Calculated properties

[r2SCAN meta-GGA] rock salt ThS: plasma frequency = 5.76 eV, rms electron group velocity at E_F = 7.00 ×10⁵ m/s, ρ_0λ product = 10.8 ×10⁻¹⁶ Ω m²
[r2SCAN meta-GGA] tetragonal Ga8FeEr2 (P4/mmm, No. 123): plasma frequency = 3.68 eV, rms electron group velocity at E_F = 5.35 ×10⁵ m/s, ρ_0λ product = 21.1 ×10⁻¹⁶ Ω m², minimum plasma frequency = 3.58 eV, maximum Drude plasma frequency = 3.73 eV, best-axis ρλ = 20.4 ×10⁻¹⁶ Ω m²
[r2SCAN meta-GGA] tetragonal Ga4PtNi3La2 (P-4m2, No. 115): plasma frequency = 3.49 eV, rms electron group velocity at E_F = 3.55 ×10⁵ m/s, ρ_0λ product = 15.4 ×10⁻¹⁶ Ω m², minimum plasma frequency = 2.67 eV, maximum Drude plasma frequency = 3.84 eV, best-axis ρλ = 12.8 ×10⁻¹⁶ Ω m²
[r2SCAN meta-GGA] tetragonal PtCoTi2 (P4/mmm, No. 123): plasma frequency = 3.73 eV, rms electron group velocity at E_F = 3.56 ×10⁵ m/s, ρ_0λ product = 14.0 ×10⁻¹⁶ Ω m², minimum plasma frequency = 2.23 eV, maximum Drude plasma frequency = 4.29 eV, best-axis ρλ = 10.8 ×10⁻¹⁶ Ω m²
[r2SCAN meta-GGA] tetragonal Zn8Ir4Y (I4/mmm, No. 139): plasma frequency = 4.77 eV, rms electron group velocity at E_F = 6.76 ×10⁵ m/s, ρ_0λ product = 15.7 ×10⁻¹⁶ Ω m², minimum plasma frequency = 4.04 eV, maximum Drude plasma frequency = 5.09 eV, best-axis ρλ = 14.4 ×10⁻¹⁶ Ω m²
[r2SCAN meta-GGA] Ti2TaPb (P4/mmm): plasma frequency = 3.84 eV, rms electron group velocity at E_F = 4.18 ×10⁵ m/s, ρ_0λ product = 14.5 ×10⁻¹⁶ Ω m², minimum plasma frequency = 3.74 eV, maximum Drude plasma frequency = 3.89 eV, best-axis ρλ = 13.1 ×10⁻¹⁶ Ω m²
[r2SCAN meta-GGA] tetragonal GaNi4Mn3 (I4/mmm, No. 139): plasma frequency = 5.68 eV, rms electron group velocity at E_F = 6.02 ×10⁵ m/s, ρ_0λ product = 11.1 ×10⁻¹⁶ Ω m², minimum plasma frequency = 5.45 eV, maximum Drude plasma frequency = 6.11 eV, best-axis ρλ = 7.76 ×10⁻¹⁶ Ω m²
[r2SCAN meta-GGA] tetragonal NiMgSc (I4mm, No. 107): plasma frequency = 4.70 eV, rms electron group velocity at E_F = 5.20 ×10⁵ m/s, ρ_0λ product = 12.6 ×10⁻¹⁶ Ω m², minimum plasma frequency = 4.51 eV, maximum Drude plasma frequency = 5.05 eV, best-axis ρλ = 9.91 ×10⁻¹⁶ Ω m²
[r2SCAN meta-GGA] orthorhombic SnAgCa (Imm2, No. 44): plasma frequency = 2.86 eV, rms electron group velocity at E_F = 5.50 ×10⁵ m/s, ρ_0λ product = 37.7 ×10⁻¹⁶ Ω m², minimum plasma frequency = 1.75 eV, maximum Drude plasma frequency = 3.49 eV, best-axis ρλ = 26.3 ×10⁻¹⁶ Ω m²
[r2SCAN meta-GGA] orthorhombic Ga2CoBa (Cmcm, No. 63): plasma frequency = 2.89 eV, rms electron group velocity at E_F = 3.95 ×10⁵ m/s, ρ_0λ product = 24.9 ×10⁻¹⁶ Ω m², minimum plasma frequency = 2.00 eV, maximum Drude plasma frequency = 4.08 eV, best-axis ρλ = 13.2 ×10⁻¹⁶ Ω m²
[r2SCAN meta-GGA] monoclinic PaMnSr2S6 (P21/c, No. 14): plasma frequency = 0.26 eV, rms electron group velocity at E_F = 1.17 ×10⁵ m/s, ρ_0λ product = 955 ×10⁻¹⁶ Ω m², minimum plasma frequency = 0.23 eV, maximum Drude plasma frequency = 0.29 eV, best-axis ρλ = 796 ×10⁻¹⁶ Ω m²
[r2SCAN meta-GGA] tetragonal SnMgTh (I4/mmm, No. 139): plasma frequency = 3.37 eV, rms electron group velocity at E_F = 5.66 ×10⁵ m/s, ρ_0λ product = 25.1 ×10⁻¹⁶ Ω m², minimum plasma frequency = 2.29 eV, maximum Drude plasma frequency = 3.79 eV, best-axis ρλ = 19.8 ×10⁻¹⁶ Ω m²
[r2SCAN meta-GGA] Sr3Zn7Al2 (R-3m): plasma frequency = 4.43 eV, rms electron group velocity at E_F = 6.12 ×10⁵ m/s, ρ_0λ product = 16.5 ×10⁻¹⁶ Ω m², minimum plasma frequency = 4.02 eV, maximum Drude plasma frequency = 4.62 eV, best-axis ρλ = 15.6 ×10⁻¹⁶ Ω m²
[r2SCAN meta-GGA] tetragonal Ru2TmSi2 (I4/mmm, No. 139): plasma frequency = 4.74 eV, rms electron group velocity at E_F = 5.81 ×10⁵ m/s, ρ_0λ product = 13.2 ×10⁻¹⁶ Ω m², minimum plasma frequency = 4.32 eV, maximum Drude plasma frequency = 5.48 eV, best-axis ρλ = 9.91 ×10⁻¹⁶ Ω m²
[r2SCAN meta-GGA] orthorhombic Sn6Fe6Ho (Immm, No. 71): plasma frequency = 1.80 eV, rms electron group velocity at E_F = 2.37 ×10⁵ m/s, ρ_0λ product = 39.1 ×10⁻¹⁶ Ω m², minimum plasma frequency = 1.57 eV, maximum Drude plasma frequency = 1.99 eV, best-axis ρλ = 33.8 ×10⁻¹⁶ Ω m²
[r2SCAN meta-GGA] monoclinic Zn3Pd8La3 (C2/m, No. 12): plasma frequency = 3.44 eV, rms electron group velocity at E_F = 4.08 ×10⁵ m/s, ρ_0λ product = 18.6 ×10⁻¹⁶ Ω m², minimum plasma frequency = 3.13 eV, maximum Drude plasma frequency = 3.64 eV, best-axis ρλ = 16.4 ×10⁻¹⁶ Ω m²
[r2SCAN meta-GGA] orthorhombic Pt6RhGe (Fmmm, No. 69): plasma frequency = 4.16 eV, rms electron group velocity at E_F = 3.06 ×10⁵ m/s, ρ_0λ product = 9.94 ×10⁻¹⁶ Ω m², minimum plasma frequency = 3.46 eV, maximum Drude plasma frequency = 5.05 eV, best-axis ρλ = 7.10 ×10⁻¹⁶ Ω m²
[r2SCAN meta-GGA] monoclinic Zn4Pt2La3 (C2/m, No. 12): plasma frequency = 3.88 eV, rms electron group velocity at E_F = 4.53 ×10⁵ m/s, ρ_0λ product = 16.4 ×10⁻¹⁶ Ω m², minimum plasma frequency = 3.43 eV, maximum Drude plasma frequency = 4.25 eV, best-axis ρλ = 14.7 ×10⁻¹⁶ Ω m²
[r2SCAN meta-GGA] Sr2Pt4In3Sb (P-4m2): plasma frequency = 4.09 eV, rms electron group velocity at E_F = 6.66 ×10⁵ m/s, ρ_0λ product = 20.5 ×10⁻¹⁶ Ω m², minimum plasma frequency = 2.17 eV, maximum Drude plasma frequency = 4.76 eV, best-axis ρλ = 15.2 ×10⁻¹⁶ Ω m²
[r2SCAN meta-GGA] tetragonal AlFeRh2 (P4/mmm, No. 123): plasma frequency = 2.54 eV, rms electron group velocity at E_F = 3.53 ×10⁵ m/s, ρ_0λ product = 29.4 ×10⁻¹⁶ Ω m², minimum plasma frequency = 1.85 eV, maximum Drude plasma frequency = 2.83 eV, best-axis ρλ = 24.6 ×10⁻¹⁶ Ω m²
[r2SCAN meta-GGA] monoclinic Pd4SrBa8 (C2/m, No. 12): plasma frequency = 1.68 eV, rms electron group velocity at E_F = 3.07 ×10⁵ m/s, ρ_0λ product = 56.5 ×10⁻¹⁶ Ω m², minimum plasma frequency = 1.36 eV, maximum Drude plasma frequency = 1.94 eV, best-axis ρλ = 42.8 ×10⁻¹⁶ Ω m²
[r2SCAN meta-GGA] orthorhombic Ga2Mg3Y (Immm, No. 71): plasma frequency = 2.48 eV, rms electron group velocity at E_F = 3.68 ×10⁵ m/s, ρ_0λ product = 34.4 ×10⁻¹⁶ Ω m², minimum plasma frequency = 2.38 eV, maximum Drude plasma frequency = 2.55 eV, best-axis ρλ = 32.3 ×10⁻¹⁶ Ω m²
[r2SCAN meta-GGA] orthorhombic InAuMg4 (Pmmm, No. 47): plasma frequency = 6.04 eV, rms electron group velocity at E_F = 9.46 ×10⁵ m/s, ρ_0λ product = 13.5 ×10⁻¹⁶ Ω m², minimum plasma frequency = 5.69 eV, maximum Drude plasma frequency = 6.40 eV, best-axis ρλ = 12.3 ×10⁻¹⁶ Ω m²
[r2SCAN meta-GGA] Ta2NbSi6 (C222): plasma frequency = 3.58 eV, rms electron group velocity at E_F = 4.74 ×10⁵ m/s, ρ_0λ product = 19.9 ×10⁻¹⁶ Ω m², minimum plasma frequency = 3.16 eV, maximum Drude plasma frequency = 4.17 eV, best-axis ρλ = 19.1 ×10⁻¹⁶ Ω m²